First-principles data

GeSi3O8 (C2), +3% biaxial strain in the (001) plane by HSE06@PBE => calculated min. direct gap 6.304 eV
MoW3S6Se2 (P3m1), -1.5% uniaxial strain along [11-20] by rSCAN => calculated min. direct gap 1.292 eV
TaCs3O8 (I-42m), +3% biaxial strain in the (110) plane by PBE => calculated min. direct gap 3.242 eV
lead(II) pyrophosphate (P2_1/c), +3% biaxial strain in the (001) plane by HSE06@PBE => calculated min. direct gap 5.296 eV